| crystal | functional | remark | formation energy relative to NH3(g) and H2(g) [eV] |
|---|---|---|---|
| NH adsorbed on Ir(100) | rev-vdW-DF2 | this method missed its lab check | -0.28 |